r2SCANh run on PdTi₂O₆ [Cmmm] finished: calculated band gap = 1.15 eV
DFT-r2SCAN run on VN [I4/mmm] finished: formation energy = -1.22 eV/atom [experiment: VN (B1, Fm-3m): formation enthalpy -217.3 kJ/mol]
DFT-r2SCAN run on Na2Mg3Pb2 [Ibam], (211) surface finished: surface energy = 0.45 J/m2
DFT-r2SCAN run on Mn₇Ir₂Ga [I4₁/amd] finished: volume = 14.1 Å³/atom
r2SCAN+U run on LiMnF₄ [I4₁md] finished: density = 3.43 g/cm³, energy above competing phases = -12 meV/atom
DFT-r2SCAN run on Mn₂Ni₅Ga [I4/mmm] finished: density = 8.57 g/cm³, energy above competing phases = 35 meV/atom, cohesive energy = 4.33 eV/atom, states at Fermi level = 0.55 per eV per atom
DFT-r2SCAN run on Sc₂Ge [P4/nmm] finished: volume = 20.6 Å³/atom
DFT-r2SCAN run on PtSc₂O₄ [Immm], no spin finished: formation energy = -2.75 eV/atom
DFT-r2SCAN run on scandium monoboride [Cmcm] (remark: the magnetic order is undecided) finished: largest atomic moment = 0.12 μB, magnetisation = 0.11 T, size of the spin polarisation at Fermi level = 48 %
r2SCAN+rVV10 run on CuGa₂PS₂ [I4̄m2] finished: shear modulus = 43 GPa, Young's modulus = 112 GPa
DFT-r2SCAN run on Ti₃Ir₈Ga [P4/mmm] finished: density = 16.99 g/cm³, energy above competing phases = 7 meV/atom, cohesive energy = 6.96 eV/atom, states at Fermi level = 0.34 per eV per atom
r2SCAN+DMFT at 600 K with a fixed double counting, paramagnetic run on La₂MnRh₄B₄ [Fmmm], double counting: fixed, bands: r2scan, kelvin: 600 finished: paramagnet's gap by DMFT = 0.0 eV, paramagnet's largest lasting local moment along one axis by DMFT = 1.37 μB, largest instantaneous local moment along one axis by DMFT = 2.25 μB